Simulation summary

DFT-r2SCAN gives the (P$_{\mathrm{Se}}$ + Re$_{\mathrm{W}}$) complex in 2H-tungsten diselenide (2H stacking, cell parameters taken from experiment, defect charge 0) (remark: such values missed their lab check, which had only other elements) a W 4f binding-energy shift from the defect-free crystal in the initial-state approximation (average of 2 atoms 4.2 Å from the defect center) of 0.11 eV.